Simulation summary

According to PBEsol on HSE06 geometries, the F-Be pair (F(i)–Be(Si)) in 4H-silicon carbide (4H polytype, charge 0, spin 1/2, on the hexagonal site of Si, about Cs symmetry, nucleus: Be with 1 F at 1.52 Å and 2 C at 1.71 Å, part of the defect, 2.46 Å from the atom with the most spin) has an isotropic ⁹Be hyperfine coupling a of -0.20 MHz, an axial ⁹Be hyperfine coupling b (A∥ = a + 2b) of -1.01 MHz, a quadrupole coupling eQVzz/h of ⁹Be of -2.23 MHz and a net spin on the atom (in its Voronoi cell) of 0.037 electrons.
According to DD-PBE0 on HSE06 geometries, Be on Ga's site next to Mg on Ga's site in β-Ga2O3 in C2/m (charge -1, spin 1/2, on the Ga site with 4 O at a mean 1.84 Å and the Ga site with 6 O at a mean 2.00 Å, about C1 symmetry, nucleus: Be with 4 O at 1.63 to 1.73 Å, part of the defect, 1.73 Å from the atom with the most spin) has an isotropic ⁹Be hyperfine coupling a of 3.49 MHz, an axial ⁹Be hyperfine coupling b (A∥ = a + 2b) of -1.31 MHz, a quadrupole coupling eQVzz/h of ⁹Be of 0.77 MHz and a net spin on the atom (in its Voronoi cell) of -0.009 electrons.
At the HSE06 hybrid DFT level, Be on C's site in C in Fd-3m (charge 0, spin 1, about Cs symmetry, nucleus: Be with 4 C at 1.61 to 1.74 Å, part of the defect, 1.74 Å from the atom with the most spin) shows an isotropic ⁹Be hyperfine coupling a of 3.36 MHz, an axial ⁹Be hyperfine coupling b (A∥ = a + 2b) of 1.93 MHz, a quadrupole coupling eQVzz/h of ⁹Be of -1.84 MHz, a field-gradient asymmetry η of 0.28, a net spin on the atom (in its Voronoi cell) of 0.232 electrons and a net s spin on the atom (in its PAW sphere) of -0.001 electrons.
According to DD-PBE0 on HSE06 geometries, the Be-As pair (Be(Ga)–As(N)) in alpha-gallium nitride (charge 0, spin 1/2, about Cs symmetry, nucleus: Be with 3 N at 1.73 Å and 1 As at 2.28 Å, part of the defect, 2.28 Å from the atom with the most spin) has an isotropic ⁹Be hyperfine coupling a of 2.69 MHz, an axial ⁹Be hyperfine coupling b (A∥ = a + 2b) of -1.51 MHz, a quadrupole coupling eQVzz/h of ⁹Be of 1.59 MHz and a net spin on the atom (in its Voronoi cell) of 0.075 electrons.